Calculated properties

Crystal & Symmetry & Case & Method & Remark & Result \\
\hline
Mo & Im-3m & Ru-F pair (Ru on Mo's site and F off-centre on a vacant Mo site), 108-site supercell, 3.75 Å apart, on lattice sites 4.46 Å apart, sharing 2 host neighbours, F beside 5 Mo & RPBE on rescaled r²SCAN geometries & the same calculation in r2SCAN missed its lab check on indium's pairs in Cu and Ag; may include binding to the vacancy beside F & binding energy E$_{b}$ (positive values indicate an attractive interaction) 0.058 eV \\
one S atom on free-standing graphene with a six-atom hole (one ring) whose 6 rim atoms each carry one H & - & - & HSE06-D3(BJ) on r²SCAN+rVV10 geometries & barely checked against measurements; a lower state that displaces an atom of the sheet isn't counted & adsorption energy at the most favorable site (isolated-atom reference, positive if exothermic) 1.47 eV; deepest-site energy with respect to the adsorbed atom on the undefected layer -0.93 eV \\
one B atom on free-standing monolayer 1H-WSe$_{2}$ with two Se vacancies, one in each face and as close as they can be & - & - & rev-vdW-DF2 on r²SCAN+rVV10 geometries & barely checked against measurements & adsorption energy at the most favorable site (isolated-atom reference, positive if exothermic) 5.51 eV; deepest-site energy with respect to the adsorbed atom on the undefected layer -3.41 eV \\
Al & Fm$\bar{3}$m, No. 225 & Mg-O pair (Mg on Al's site and interstitial O), supercell of 108 sites, pair distance 3.34 Å, 2 shared host neighbours, O with 4 neighbouring Al & PBEsol on rescaled r²SCAN geometries & not checked against measurements; may not be converged with the k-mesh & binding energy E$_{b}$ (positive values indicate an attractive interaction) -0.016 eV \\
single Y atom on freestanding 1H-MoTe$_{2}$ monolayer with an Te divacancy formed by removing the top and bottom Te atoms of one column & - & - & HSE06+rVV10 on r²SCAN+rVV10 geometries & the same calculation in r2SCAN+rVV10 missed its lab check; at its deepest site the atom has taken the place of one Mo, which it pushed off & adsorption energy at the most stable site, relative to the isolated atom (positive = bound) 6.25 eV; energy change from an adatom on the pristine sheet to the most stable site -4.24 eV \\
single V atom on freestanding 1T-TiS$_{2}$ monolayer with one S vacancy in the top S layer & - & - & rev-vdW-DF2 on r²SCAN+rVV10 geometries & the same calculation in r2SCAN+rVV10 missed its lab check; a lower state that displaces an atom of the sheet isn't counted & adsorption energy at the most stable site, relative to the isolated atom (positive = bound) 4.39 eV; energy change from an adatom on the pristine sheet to the most stable site 0.60 eV \\
one S atom on unsupported pristine monolayer MoS$_{2}$ in the 1H phase & - & - & RPBE-D3(0) on r²SCAN+rVV10 geometries & barely checked against measurements & adsorption energy at the most favorable site (isolated-atom reference, positive if exothermic) 2.04 eV \\
Cu & Fm$\bar{3}$m, No. 225 & Ta-S pair (Ta on Cu's site and S on Cu's site), 108-atom host supercell & DFT-r2SCAN & this method missed its lab check on indium's pairs in Cu and Ag; the interaction reaches far, so further shells and periodic images may matter & maximum binding energy among the configurations examined (attraction positive) 0.286 eV \\
one Zr atom on free-standing monolayer 1H-MoS2 with a 21.8° tilt boundary of pentagons and heptagons, with Mo-Mo bonds & - & - & r²SCAN+rVV10 & this method missed its lab check & adsorption energy at the most stable site, relative to the isolated atom (positive = bound) 6.72 eV; energy at the top of the pass-through barrier, relative to the atom far from the sheet -4.66 eV; energy at the most stable site relative to bulk Zr -0.76 eV; energy relative to bulk Zr at the transition state for passing through 1.30 eV; energy change from an adatom on the pristine sheet to the most stable site -3.76 eV; relative energy of the pass-through transition state (zero: adatom on pristine sheet) -1.70 eV \\
one Y atom on a free-standing pristine PtS$_{2}$ monolayer with the octahedral 1T structure & - & - & RPBE on r²SCAN+rVV10 geometries & the same calculation in r2SCAN+rVV10 missed its lab check; at its deepest site the atom has taken the place of one Pt, which it pushed off & adsorption energy at the most stable site, relative to the isolated atom (positive = bound) 5.38 eV \\
Co & Fm$\bar{3}$m, No. 225 & Cu-C pair (Cu on Co's site and interstitial C), 108-atom host supercell & RPBE on rescaled r²SCAN geometries & not checked against measurements & maximum binding energy among the configurations examined (attraction positive) 0.048 eV \\
single Ca atom on freestanding 1T-TiS$_{2}$ monolayer with one S vacancy in the top S layer & - & - & rev-vdW-DF2 on r²SCAN+rVV10 geometries & the same calculation in r2SCAN+rVV10 missed its lab check & adsorption energy at the most stable site, relative to the isolated atom (positive = bound) 4.31 eV; energy at the top of the pass-through barrier, relative to the atom far from the sheet -1.81 eV; energy change from an adatom on the pristine sheet to the most stable site 0.30 eV; relative energy of the pass-through transition state (zero: adatom on pristine sheet) 2.79 eV \\
V/1H-WSe$_{2}$ free-standing monolayer with two adjacent top-face Se monovacancies (one V atom) & - & - & rev-vdW-DF2 on r²SCAN+rVV10 geometries & the same calculation in r2SCAN+rVV10 missed its lab check & adsorption energy at the most stable site, relative to the isolated atom (positive = bound) 4.48 eV; energy at the top of the pass-through barrier, relative to the atom far from the sheet -1.83 eV; energy change from an adatom on the pristine sheet to the most stable site -2.71 eV; relative energy of the pass-through transition state (zero: adatom on pristine sheet) -0.07 eV \\
one O atom on free-standing monolayer h-BN with a single B vacancy whose 3 rim atoms are replaced by O & - & - & HSE06-D3(BJ) on r²SCAN+rVV10 geometries & barely checked against measurements & adsorption energy at the most favorable site (isolated-atom reference, positive if exothermic) 1.55 eV; deepest-site binding energy relative to ½ O$_{2}$ (negative if favourable) 1.13 eV; deepest-site energy with respect to the adsorbed atom on the undefected layer -0.15 eV \\
one N atom on free-standing graphene with a trivacancy & - & - & RPBE-D3(0) on r²SCAN+rVV10 geometries & barely checked against measurements & adsorption energy at the most favorable site (isolated-atom reference, positive if exothermic) 7.82 eV; deepest-site binding energy relative to ½ N$_{2}$ (negative if favourable) -2.79 eV; deepest-site energy with respect to the adsorbed atom on the undefected layer -7.17 eV \\
Sc adatom on free-standing 1H-WS$_{2}$ monolayer with a WS_3 vacancy cut from the upper face, one W removed with three of its S neighbours & - & - & RPBE on r²SCAN+rVV10 geometries & the same calculation in r2SCAN+rVV10 missed its lab check & adsorption energy at the most stable site, relative to the isolated atom (positive = bound) 5.70 eV; energy at the top of the pass-through barrier, relative to the atom far from the sheet -5.34 eV; energy change from an adatom on the pristine sheet to the most stable site -4.52 eV; relative energy of the pass-through transition state (zero: adatom on pristine sheet) -4.16 eV \\
Ru & P6$_{3}$/mmc, No. 194 & O-S pair (interstitial O and S on Ru's site), 96-atom host supercell & DFT-r2SCAN & not checked against measurements; the interaction reaches far, so further shells and periodic images may matter & maximum binding energy among the configurations examined (attraction positive) 1.249 eV \\
Hf adatom on free-standing 1L 1H-WSe$_{2}$ with one top-face Se atom exchanged for O & - & - & rev-vdW-DF2 on r²SCAN+rVV10 geometries & the same calculation in r2SCAN+rVV10 missed its lab check; a lower state that displaces an atom of the sheet isn't counted & adsorption energy at the most stable site, relative to the isolated atom (positive = bound) 3.61 eV; energy change from an adatom on the pristine sheet to the most stable site -1.97 eV \\
NiSi (nickel silicide) & Pnma, No. 62 & As-F pair (As on Si's site and F off-centre on a vacant Si site), MnP type, 96-site supercell, r = 2.76 Å (lattice-site distance 3.16 Å), 2 common host neighbours, F has 3 Ni nearest neighbours & RPBE on rescaled r²SCAN geometries & not checked against measurements; may include binding to the vacancy beside F; the interaction reaches far, so further shells and periodic images may matter & binding energy E$_{b}$ (positive values indicate an attractive interaction) 0.157 eV \\
single Sr atom on freestanding 1T-PtSe$_{2}$ monolayer with one Se vacancy in the top Se layer & - & - & HSE06+rVV10 on r²SCAN+rVV10 geometries & the same calculation in r2SCAN+rVV10 missed its lab check & adsorption energy at the most stable site, relative to the isolated atom (positive = bound) 4.44 eV; energy at the top of the pass-through barrier, relative to the atom far from the sheet -1.47 eV; energy change from an adatom on the pristine sheet to the most stable site -1.78 eV; relative energy of the pass-through transition state (zero: adatom on pristine sheet) 1.19 eV \\
Rh & Fm-3m & C-N pair (interstitial C and interstitial N), 108-site supercell, 4.67 Å apart, sharing no host neighbours, C beside 6 Rh, N beside 6 Rh & DFT-r2SCAN & not checked against measurements & binding energy E$_{b}$ (positive values indicate an attractive interaction) -0.026 eV \\
Ir & Fm$\bar{3}$m, No. 225 & Mn-C pair (Mn on Ir's site and interstitial C), supercell of 108 sites, pair distance 2.05 Å, 4 shared host neighbours, C with 5 neighbouring Ir & DFT-r2SCAN & not checked against measurements; the functionals find different magnetic states & binding energy E$_{b}$ (positive values indicate an attractive interaction) 0.311 eV \\